Computed values

With DFT-r2SCAN, we obtain for WSe2: monolayer WSe2 with 2 O and 1 H added, and 1 Se removed, structure 0e02e1 an energy change from the start of -0.30 eV.

Calculations on HfO2: monoclinic HfO2 with 1 Ag, 1 F and 1 H added, in charge state +2, structure 6c94d6 with DFT-r2SCAN yield an energy change from the start of -1.47 eV.

With PBEsol, we obtain for SiC: 4H-SiC with 3 C, 1 P and 1 H added, and 1 Si removed, in charge state +1, structure 518ee0 an energy change from the start of 0.33 eV.

With DFT-r2SCAN, we obtain for Si: silicon with 2 C and 1 Ni added, and 1 Si removed, structure b342d0 an energy change from the start of -2.26 eV.

Calculations on BN: monolayer hexagonal BN with 3 C and 1 O added, and 3 B removed, structure 2b4d71 with PBEsol yield an energy change from the start of -4.53 eV.

With PBEsol, we obtain for Ru: the Ru(0001) surface with 1 Cl, 1 O and 2 H added, structure 08bd7f an energy change from the start of -0.18 eV.

Calculations on Ge: germanium with 1 B, 1 Sn and 2 H added, and 3 Ge removed, in charge state −1, structure 918fa0 with PBEsol yield an energy change from the start of -0.01 eV.

Calculations on MoSe2: monolayer MoSe2 with 1 Mo, 1 Ti and 1 H added, structure 1c35a1 with PBEsol yield an energy change from the start of 1.17 eV.